Computed values

With r²SCAN+rVV10, we obtain for CuInAt₄ [I4̄, tetragonal] an average electron effective mass of 0.21 m0. With r²SCAN+rVV10, we obtain for Rb₆SnBr₈ [R3̄, rhombohedral] an average electron effective mass of 2.50 m0. Calculations on Rb₂TiPoS₂ [Cmcm, orthorhombic] with r²SCAN+rVV10 yield an average electron effective mass of 0.98 m0. With r²SCAN+U, we obtain for cubic perovskite RbMnF₃ an average electron effective mass of 0.49 m0. Calculations on Li₂SeO₃ [P1̄, triclinic] with r²SCAN+rVV10 yield an average electron effective mass of 1.30 m0. Calculations on Np₂H₂BrCl₃ [Pm, monoclinic] with r²SCAN+rVV10 yield an average electron effective mass of 11.00 m0. Calculations on Pb₂(IO₃)(PO₄) [P2₁/c, monoclinic] with r²SCAN yield an average electron effective mass of 1.50 m0. Calculations on NiFe₃V₂(PO₄)₆ [P1, triclinic] with r²SCAN+U yield an average electron effective mass of 14.00 m0. Calculations on MgBeTe₂ [P4̄m2, tetragonal] with r²SCAN+rVV10 yield an average electron effective mass of 0.54 m0. With r²SCAN+rVV10, we obtain for Ba₅Bi₂OS [P4/mmm, tetragonal] an average electron effective mass of 0.29 m0. Calculations on Ta₂FePdSn₂ [I4̄2d, tetragonal] with r²SCAN yield an average electron effective mass of 1.00 m0. Calculations on Cr₂SnTeO₈ [Cmmm, orthorhombic] with r²SCAN+U yield an average electron effective mass of 0.65 m0. Calculations on Li₃GeF₇ [Cm, monoclinic] with r²SCAN yield an average electron effective mass of 0.88 m0. Calculations on LiNbRuSn [F4̄3m, cubic] with r²SCAN yield an average electron effective mass of 0.42 m0. Calculations on Ba₃Sr₃Sb₂As₄ [P6̄2m, hexagonal] with r²SCAN+rVV10 yield an average electron effective mass of 0.32 m0. Calculations on AgUBr₆ [P3̄1m, trigonal] with r²SCAN+rVV10 yield an average electron effective mass of 6.30 m0. Calculations on ZnCrAs₂O₇ [P2₁/c, monoclinic] with r²SCAN+U yield an average electron effective mass of 0.39 m0. Calculations on Ba₂Bi [P4/nmm, tetragonal] with r²SCAN+rVV10 yield an average electron effective mass of 0.36 m0. With r²SCAN, we obtain for Y₂CuPdO₆ [P2₁/c, monoclinic] an average electron effective mass of 2.60 m0. With r²SCAN+rVV10, we obtain for C₁₂H₂₂CdN₄O₁₄ [P1̄, triclinic] an average electron effective mass of 18.00 m0. Calculations on NdOI [P4/nmm, tetragonal] with r²SCAN+rVV10 yield an average electron effective mass of 1.20 m0. Calculations on MgAgSb [F4̄3m, cubic] with r²SCAN yield an average electron effective mass of 0.23 m0. With r²SCAN+rVV10, we obtain for CuAsTe2 [Pnma] an average electron effective mass of 0.33 m0. With r²SCAN+rVV10, we obtain for KGdMgS₃ [P2₁/m, monoclinic] an average electron effective mass of 2.40 m0. Calculations on Rb₂PbZnCl₆ [R3̄, rhombohedral] with r²SCAN+rVV10 yield an average electron effective mass of 0.42 m0. Calculations on Rb₂PbHgF₆ [Fm3̄m, cubic] with r²SCAN yield an average electron effective mass of 0.59 m0. Calculations on K2Ca2IrO6 [C2/m] with r²SCAN yield an average electron effective mass of 8.80 m0. Calculations on RhSnSbO6 [P42nm] with r²SCAN yield an average electron effective mass of 0.46 m0. With r²SCAN+rVV10, we obtain for C₈H₆Br₂Cu₂N₄ [P2₁/c, monoclinic] an average electron effective mass of 4.60 m0. With r²SCAN+U, we obtain for MgVAs₂O₇ [P2₁/c, monoclinic] an average electron effective mass of 12.00 m0. Calculations on Ag₄MnSb₂S₆ [P2₁/c, monoclinic] with r²SCAN yield an average electron effective mass of 0.61 m0. With r²SCAN+rVV10, we obtain for Cs₂AuBr₄ [P4/mmm, tetragonal] an average electron effective mass of 5.10 m0.